First-principles data

DFT-PBE predicts that B2 NiAl (space group Pm-3m) (-1.6% uniaxial strain along [001]) has a ρ of 5.894 g/cm3, a nearest-neighbor distance averaged over all atoms of 2.503 Å, a d_min(Ni–first shell) of 2.503 Å, a largest Ni–ligand distance in the first coordination shell of 2.503 Å and an avg. transverse strain εT of 0.669 %. When unstrained NiAl (B2, Pm-3m) is measured, the density is 5.9 g/cm³ (approximate). DFT-PBEsol predicts that Hg5SeTe4 (space group No. 160) has a ρ of 7.899 g/cm3, a nearest-neighbor distance averaged over all atoms of 2.772 Å, a lattice parameter a of 4.561 Å, a lattice parameter c of 55.74 Å and a ⟨dNN⟩ (Hg site, 4-fold coordination) of 2.792 Å.